Within PET-OMAD-S (machine-learned potential), Ba$_{2}$SbCl (No. 166) is found to have a C44 of 16.31 GPa, a Poisson's ratio ν$_{H}$ in the Hill approximation of 0.264, a polycrystalline longitudinal elastic wave velocity v$_{l}$ of 2.938 km s⁻¹, an aggregate shear-wave velocity V$_{S}$ of 1.664 km s⁻¹ and a Debye characteristic temperature from elastic data of 163.0 K. Within PBEsol, ScAuO (P4/nmm) is found to have a C44 of 20.41 GPa, a Poisson's ratio ν$_{H}$ in the Hill approximation of 0.357, a polycrystalline longitudinal elastic wave velocity v$_{l}$ of 4.006 km s⁻¹, an aggregate shear-wave velocity V$_{S}$ of 1.891 km s⁻¹ and a Debye characteristic temperature from elastic data of 257.3 K. Within PET-OMAD-S (machine-learned potential), Cd$_{2}$Be$_{4}$S$_{5}$Se (No. 160) is found to have a C44 of 30.76 GPa, a Poisson's ratio ν$_{H}$ in the Hill approximation of 0.291, a polycrystalline longitudinal elastic wave velocity v$_{l}$ of 5.604 km s⁻¹, an aggregate shear-wave velocity V$_{S}$ of 3.040 km s⁻¹ and a Debye characteristic temperature from elastic data of 386.6 K. LaYAgZn (No. 216) was studied in PBEsol, where its C44 equals 32.39 GPa, its direction-averaged Drude plasma frequency equals 3.676 eV, its bulk resistivity × MFP, directional mean equals 15.19 10⁻¹⁶ Ω m², its Poisson's ratio ν$_{H}$ in the Hill approximation equals 0.332, its polycrystalline longitudinal elastic wave velocity v$_{l}$ equals 3.698 km s⁻¹ and its aggregate shear-wave velocity V$_{S}$ equals 1.855 km s⁻¹. In$_{2}$Al$_{2}$AsBi$_{3}$ (No. 156) was studied in PBEsol, where its C44 equals 16.07 GPa, its Poisson's ratio ν$_{H}$ in the Hill approximation equals 0.304, its polycrystalline longitudinal elastic wave velocity v$_{l}$ equals 3.313 km s⁻¹, its aggregate shear-wave velocity V$_{S}$ equals 1.757 km s⁻¹ and its Debye characteristic temperature from elastic data equals 183.4 K. LiHfPtGa (No. 216) was studied in HSE06, where its C44 equals 118.7 GPa, its Poisson's ratio ν$_{H}$ in the Hill approximation equals 0.272, its polycrystalline longitudinal elastic wave velocity v$_{l}$ equals 4.596 km s⁻¹, its aggregate shear-wave velocity V$_{S}$ equals 2.572 km s⁻¹ and its Debye characteristic temperature from elastic data equals 343.2 K. InRhF$_{6}$ (No. 148) was studied in PET-MAD-S 1.6+D3(BJ) (machine-learned potential), where its C44 equals 46.34 GPa, its Poisson's ratio ν$_{H}$ in the Hill approximation equals 0.266, its polycrystalline longitudinal elastic wave velocity v$_{l}$ equals 4.030 km s⁻¹, its aggregate shear-wave velocity V$_{S}$ equals 2.276 km s⁻¹ and its Debye characteristic temperature from elastic data equals 323.4 K. Mg$_{3}$TiRh$_{4}$ (No. 123) was studied in MACE-MPA-0 (machine-learned potential), where its C44 equals 71.13 GPa, its Poisson's ratio ν$_{H}$ in the Hill approximation equals 0.295, its polycrystalline longitudinal elastic wave velocity v$_{l}$ equals 5.453 km s⁻¹, its aggregate shear-wave velocity V$_{S}$ equals 2.940 km s⁻¹ and its Debye characteristic temperature from elastic data equals 396.2 K.